{"compound": "Zr2RuGe2", "space_group": "P4/mbm", "method": "BEEF-vdW", "density of states N(E) averaged over approximately E_F ± 0.2 eV [states/eV per atom]": 0.372}